Simulation summary

Formula & System & Theory & Remark & B$_{H}$ [GPa] & Shear modulus (Voigt–Reuss–Hill average) [GPa] \\
\hline
polar orthorhombic (Pca21) Hf0.5Zr0.5O2 with Ge on 6.25% of the cation sites and Ce on 6.25% of the cation sites & stress-free, one quasi-random Hf14Zr14Ge2Ce2O64 cell & r²SCAN & not checked against measurements; uncertain, as one strain is very soft & 181 & 83 \\
P42/nmc-phase HfO$_{2}$ with 3.12% Ca cation substitution, charge-compensated by vacancies on 1.56% of O sites, plus uncompensated vacancies on another 3.12% of O sites & fully relaxed, single Hf$_{31}$CaO$_{61}$ SQS & r2SCAN+rVV10 & not checked against measurements; the tetragonal cell is distorted, and is tetragonal only on average & 113 & 40 \\
t-phase Hf$_{0.5}$Zr$_{0.5}$O$_{2}$ (space group P42/nmc) with 12.5 cation% Al and 6.25 cation% Mo & fully relaxed, single Hf$_{13}$Zr$_{13}$Al$_{4}$Mo$_{2}$O$_{64}$ SQS & r2SCAN+rVV10 & not checked against measurements; the tetragonal cell is distorted, and is tetragonal only on average & 181 & 65 \\
polar orthorhombic (Pca21) HfO2 with Ho on 12.5% of the cation sites and compensating vacancies on 3.12% of the O sites & stress-free, one quasi-random Hf28Ho4O62 cell & r²SCAN & not checked against measurements & 207 & 94 \\
polar orthorhombic (Pca21) ZrO2 with Sc on 3.12% of the cation sites and H on 1.56% of the anion sites & stress-free, one quasi-random Zr31ScO63H cell & LDA & not checked against measurements & 223 & 108 \\
HfO$_{2}$:(La,H) in the polar Pca2₁ phase, 6.25% cation-site La and 3.12% anion-site H & fully relaxed, single Hf$_{30}$La$_{2}$O$_{62}$H$_{2}$ SQS & PBEsol & not checked against measurements & 206 & 104 \\
polar orthorhombic (Pca21) ZrO2 with S on 1.56% of the anion sites & stress-free, Zr32O63S cell & r2SCAN+rVV10 & not checked against measurements & 206 & 106 \\
Se-for-anion substituted Pca21 Hf$_{0.5}$Zr$_{0.5}$O$_{2}$, 6.25% of the anion sites & fully relaxed, single Hf$_{16}$Zr$_{16}$O$_{60}$Se$_{4}$ SQS & r²SCAN & not checked against measurements & 184 & 76 \\
polar Pca2₁ HfO$_{2}$ with cation-site fractions of 3.12% Sr and 3.12% Mo & fully relaxed, single Hf$_{30}$SrMoO$_{64}$ SQS & PBEsol & not checked against measurements & 200 & 104 \\
polar orthorhombic (Pca21) HfO2 with Al on 3.12% of the cation sites, Y on 3.12% of the cation sites and compensating vacancies on 1.56% of the O sites & stress-free, one quasi-random Hf30AlYO63 cell & r2SCAN+rVV10 & not checked against measurements & 212 & 109 \\
Pca21-phase HfO$_{2}$ doped with 3.12% La and 3.12% Y (cation-site basis) and containing 1.56% compensating O vacancies (O-site basis) & fully relaxed, single Hf$_{30}$LaYO$_{63}$ SQS & LDA & not checked against measurements & 222 & 111 \\
Li-doped polar orthorhombic HfO$_{2}$ (Pca2₁) with Li on 6.25% of cation sites and charge-compensating vacancies on 4.69% of O sites & fully relaxed, single Hf$_{30}$Li$_{2}$O$_{61}$ SQS & HSE06 & not checked against measurements; uncertain, as one strain is very soft & 193 & 88 \\
polar orthorhombic (Pca21) HfO2 with Mg on 3.12% of the cation sites, compensating vacancies on 1.56% of the O sites and uncompensated vacancies on 3.12% of the O sites & stress-free, one quasi-random Hf31MgO61 cell & r2SCAN+rVV10 & not checked against measurements & 215 & 109 \\
polar orthorhombic (Pca21) Hf0.75Zr0.25O2 with Ca on 6.25% of the cation sites and compensating vacancies on 3.12% of the O sites & stress-free, one quasi-random Hf23Zr7Ca2O62 cell & r²SCAN & not checked against measurements & 206 & 100 \\
ZrO$_{2}$:(La,Cl) in the polar Pca2₁ phase, 6.25% cation-site La and 3.12% anion-site Cl & fully relaxed, single Zr$_{30}$La$_{2}$O$_{62}$Cl$_{2}$ SQS & r²SCAN & not checked against measurements & 178 & 94 \\
monoclinic (P21/c) ZrO2 with Al on 3.12% of the cation sites and V on 3.12% of the cation sites & stress-free, one quasi-random Zr30AlVO64 cell & r2SCAN+rVV10 & not checked against measurements & 199 & 84 \\
polar Pca2₁ Hf$_{0.5}$Zr$_{0.5}$O$_{2}$ with cation-site fractions of 12.5% Sc and 6.25% Mo & fully relaxed, single Hf$_{13}$Zr$_{13}$Sc$_{4}$Mo$_{2}$O$_{64}$ SQS & HSE06 & not checked against measurements & 154 & 92 \\
polar Pca2₁ HfO$_{2}$ with cation-site fractions of 9.38% Y and 9.38% V & fully relaxed, single Hf$_{26}$Y$_{3}$V$_{3}$O$_{64}$ SQS & LDA & not checked against measurements; uncertain, as one strain is very soft & 189 & 81 \\
Mg-doped polar orthorhombic Hf$_{0.25}$Zr$_{0.75}$O$_{2}$ (Pca2₁) with Mg on 3.12% of cation sites and charge-compensating vacancies on 1.56% of O sites & fully relaxed, single Zr$_{24}$Hf$_{7}$MgO$_{63}$ SQS & HSE06 & not checked against measurements & 202 & 104 \\
ferroelectric orthorhombic ZrO$_{2}$ (space group Pca21) with 1.56% of the anion sites occupied by N and 1.56% by H & σ = 0, Zr$_{32}$O$_{62}$NH supercell & r²SCAN & not checked against measurements & 208 & 105 \\